Computed values

## Al_Cd-doped wurtzite CdSe (P63mc, 2.78% of Cd sites, 4.9×10²⁰ cm⁻³), periodic doping, neutral charge state, lattice vectors held at pristine r2SCAN+rVV10 values, SOC off
TASK on r²SCAN geometries results
remark: the same calculation in HSE06 missed its lab check
calculated shift in band-gap energy when the undoped host is given as many electrons, balanced by a uniform positive background charge: -0.040 eV
absorption-edge blueshift for the pristine host with as many added electrons and a uniform compensating background: 1.070 eV
optical mass m_opt with the donors replaced by host atoms and jellium at the same free-electron count: 0.339 m_0
unscreened plasma energy ħω_p of the undoped host at the same electron density in jellium: 1.41 eV

## rocksalt-structured AlN with 16.7% of its cation sites taken by Be and 16.7% by Si, no applied stress, one SQS realization with cell contents Al32Be8Si8N48
DFT-r2SCAN results
remark: not checked against measurements
a-axis length: 3.983 Å

## clean Si0.5Ge0.5(100) p(2×2) with asymmetric dimers, etch step (*Ge)(*GeF)(*Si)SiF → (*Ge)(*Si)SiF2 + *Ge (F moving from its neighbour; once the site has reacted with 1 F2), in-plane cell area of 1.22 nm²
RPBE//r²SCAN+rVV10 results
remark: not checked against measurements; one random arrangement of the alloy
reaction energy: 0.21 eV

## the reaction CHCHCCH* → CHCCH* + CH* on Mo/Si-terminated tetragonal MoSi2(110)
r²SCAN+rVV10//rev-vdW-DF2 results
remark: not checked against measurements
ΔEr (each adsorbed species calculated separately): -0.57 eV

## diffusion of the pair of substitutional Cu and a vacancy on Ti sites along the Σ17 (410)[001] symmetric tilt grain boundary in rock-salt TiN
DFT-r2SCAN results
remark: not checked against measurements
ΔEm ([001]): 2.84 eV
ΔEm ([1-40]): 3.48 eV
lowest activation energy for migration along the boundary minus that in the bulk: -0.06 eV
migration barrier in the easiest direction minus the bulk's, plus the segregation energy: -1.59 eV

## Ag diffusion along the coincidence interface of Cu(111) with Ta-terminated WC-type TaN(0001), matched at 4:3 surface cells, rotated by 30°, TaN strained by -0.6% and -0.6%
DFT-r2SCAN results
remark: this method missed its lab check; an idealized interface
total activation energy for diffusion along [-101]: 1.11 eV
total activation energy for diffusion along [1-21]: 1.11 eV
activation energy in the easiest direction minus the bulk value: -0.69 eV
Qgb,min − Q_bulk + E_seg: -0.71 eV

## clean amorphous Al2O3, Si atom (in C4H12NSi; bonded to N and 2 C, and to O of the surface) of reacted SiMe3(NMe2) (split into C4H12NSi (on Al and O) and CH3 (on Al)), 0.90 nm⁻² coverage
PBEsol ΔSCF on r²SCAN+rVV10 geometries results
remark: not checked against measurements; one small patch, and a learned potential made the glass; other products may be lower
Si 2p3/2 core-electron binding energy shift (ΔCEBE) from Si attached to N and 3 C in an isolated Me3SiNMe2 molecule: 1.42 eV

## Ga2SSe (GaSe structure) bilayer, layers ordered Se-Ga-Ga-S then S-Ga-Ga-Se going up, under AbbA BccB → AbbA CaaC sliding, stacking sequence read from the bottom up, capital letters denote anions
r²SCAN+rVV10 results
remark: not checked against measurements
E_barrier/A for interlayer sliding: 1.311 meV Å⁻²
monolayer (1L) 2D stiffness C11: 88.6 N/m
monolayer (1L) 2D stiffness C12: 21.9 N/m

## HCO* → CH* + O* on Al/Co-terminated CoAl(110) with 3.3 preadsorbed Al(CH3) per nm², A = 0.91 nm²
harmonic transition-state theory on rev-vdW-DF2 results
remark: this method missed its lab check on clean surfaces' barriers; the program warned about an electronic state
log10 of the forward rate constant in s⁻¹ at 200 °C: 7.7
log10 of the forward rate constant in s⁻¹ at 300 °C: 8.6
log10 of the forward rate constant in s⁻¹ at 400 °C: 9.3
log10 of the reverse rate constant in s⁻¹ at 300 °C, per site at unit coverages: 1.8

## Si46N32C26H28 model of a-SiCN:H at 21 at% H, reaction Si-H + HCl → Si-Cl + H2 of one molecule with one Si-H bond, one typical 1.5 Å bond, first coordination shell of the target Si: 1 × H at 1.50 Å and 3 × C at 1.82, 1.84, 1.88 Å, leaving H 1-fold coordinated by Si
PBE0-D3(BJ) on r²SCAN+rVV10 geometries results
remark: not checked against measurements; the glass is a bond-switching model; other bonds change too; this glass's gap and easiest reactions may be those of defects
energy of the pre-reaction complex relative to the gas-phase molecule and the bare glass: 0.65 eV

## amorphous HfF4 (a-HfF4), reaction Hf(Me2amd)2* + 2 F* → Hf vacancy + HfF2(Me2amd)2(g) (Me2amd = N,N'-dimethylacetamidinate) at a top Hf atom (originally bonded to 6 F), cell area 1.39 nm²
RPBE//r²SCAN+rVV10 results
remark: not checked against measurements; a state may be metastable; one site of one small amorphous model
energy cost of releasing the etch product from the surface into the gas phase: -0.68 eV

## substrate-free ZrO2 film with a thickness of 6 cation layers, cut parallel to the (111) plane of the polar Pca21 crystal, P ∥ c, 1 OH⁻ (positive face) and 1 H⁺ (negative face) per 46 Å² cell, with 2 Gd in place of Zr and 1 missing O, dopants in the +P face's outermost cation layer
one-shot HSE06 on r²SCAN+rVV10 orbitals and geometries results
remark: the same calculation in r2SCAN+rVV10 missed its lab check; includes a lasting rearrangement of the host; the doped film is only metastable with the dopants in the middle
segregation energy E_seg relative to the centre of the film (negative if favourable): -1.092 eV per Gd

## dissociation of adsorbed NH3 into adsorbed NH2 and H on Cl-precovered Mo(321) (7.2 Cl atoms per nm²), A = 1.11 nm²
r²SCAN+rVV10//rev-vdW-DF2 results
remark: the same calculation in rev-vdW-DF2 missed its lab check on clean surfaces' barriers; any barrier to entering the layer is left out
transition-state energy relative to the gas-phase reactant: -0.27 eV

## OH⁻-mediated Si–N bond breaking in the Si(NH2)2(OH)-NHSiH3 cluster model of silicon nitride in water, 2 additional explicit water molecules, 1 M etchant, associative mechanism
LC-ωPBE-D3(BJ)/SMD//B3LYP-D4 results
remark: this method missed its lab check; the change with temperature is unreliable; ωB97M-V's Si-N barriers are far below those from measured etch rates
log₁₀(k_TST/s⁻¹) per bond (80 °C, [etchant] = 1 M): 1.8

## reaction Al(CH3CH(CH2)CH3)3* → Al(CH3CH(CH2)CH3)2* + CH3CH(CH2)CH3* on Al-terminated RuAl(100) precovered with 6.2 CO per nm², A = 1.61 nm²
rev-vdW-DF2 results
remark: this method missed its lab check on clean surfaces' barriers; the barrier may be far too high, as the path may not begin at the reactant's lowest pose; the layer rearranges into a higher form than its reference, and a lower one may exist; the clean surface was searched harder than the layer; only an estimate, as no saddle converged; it binds differently on the clean surface
transition-state destabilisation relative to the clean surface, both energies referenced to the gas (positive = less stable): 0.51 eV

## isolated V adatom on the bare TaC(100) surface
rev-vdW-DF2 results
remark: the same calculation in r2SCAN+rVV10 missed its lab check on metal adatoms
adatom binding energy relative to the free atom (negative = bound): -3.426 eV

## bare Al(111), C atom (in C11H10Co2O5; bonded to 3 H and C; one of 3 alike) of the adsorbed product of the step CCTBA → CO* + C11H10Co2O5* (CCTBA dissociates at its Co-C bond), coverage 0.91 per nm²
PBEsol ΔSCF on r²SCAN+rVV10 geometries results
remark: not checked against measurements; the product may have lower forms
core-level C 1s binding-energy shift (relative to C bonded to 3 H and C in gaseous CCTBA, after adding the adsorbate-free surface's work function): -1.77 eV

## AlAs (F-43m), under a constant hydrostatic pressure of 4 GPa, in tension along [111], other stresses relaxed, stress and strain counted from the hydrostatic state
RPBE results
tensile stress (true) at 1% extension: 1.31 GPa
tensile stress (true) at 2.5% extension: 3.25 GPa
tensile stress (true) at 5% extension: 6.40 GPa
tensile stress (true) at 7.5% extension: 9.32 GPa
tensile stress (true) at 10% extension: 11.9 GPa
tensile stress (true) at 12.5% extension: 14.1 GPa

## the gas-phase abstraction Ta(CH3)3Cl2 + CH3 → Ta(CH3)3Cl + CH3Cl
ωB97M-V//ωB97X-D3(BJ) results
Eckart transmission coefficient for the highest-energy transition state at 100 °C: 1.3
Eckart transmission coefficient for the highest-energy transition state at 200 °C: 1.2
Eckart transmission coefficient for the highest-energy transition state at 300 °C: 1.1
Eckart transmission coefficient for the highest-energy transition state at 400 °C: 1.1

## ZnO with 8.33% of anion sites occupied by S, in the layered hexagonal form held flat, Zn48O44S4 supercell, cell shape and volume relaxed to zero stress
DFT-r2SCAN results
remark: not checked against measurements
a-axis length: 3.450 Å
cell length c: 4.632 Å

## Co_i in amorphous MgAl2O4, mean over the most stable site of each cell
r²SCAN+rVV10 on r²SCAN geometries results
remark: not checked against measurements; a learned potential made the glass; inside a band
transition level ε(+3/+2) measured from the VBM: -0.12 eV

## pristine α-Fe2O3(01-12), reaction Fe* + CH3OH(g) → Fe(OCH3)* + H* (on O) at a top Fe atom (originally bonded to 5 O), cell area 1.35 nm²
RPBE//r²SCAN+rVV10 results
remark: not checked against measurements
reaction energy ΔE for taking up the ligand: -0.35 eV

## Si₂Ge-back-bonded Ge dangling bond near the interface of SiO2 with strain-free Si0.5Ge0.5(001), 0.9 Å into the Si0.5Ge0.5 from interface 1, total charge 0, reaction: Ge-H + H′2 → Ge-H′ + HH′
DFT-r2SCAN results
remark: one path at one site in one model; HSE06 and r2SCAN have different tops; only H's modes are counted; the same calculation in HSE06 missed its lab check
zero-point energy correction to the forward activation energy, with hydrogen: -0.013 eV
zero-point energy correction to the forward activation energy, with deuterium: -0.009 eV
zero-point energy correction to the reverse barrier for hydrogen: -0.013 eV
zero-point correction to the reverse barrier with deuterium: -0.009 eV
zero-point vibrational energy (ZPVE) correction to the energy of reaction, with H: 0.000 eV
ΔE_ZPE (reaction, D): 0.000 eV

## bare tetragonal SrTiO3(001), SrO-ended, ordered monolayer of the phosphonic acid C12H27O3P (R-PO(OH)2 → RPO3H* + H*, R = dodecyl, H* on a surface anion), packing density 3.3 molecules/nm², 1 per supercell
rev-vdW-DF2 results
remark: this kind of calculation missed its lab check; protons moved, so the layer isn't quite the equation's product; includes a rearrangement of the surface
z_max(molecules) − z_max(uncoated surface), excluding H atoms: 11.9 Å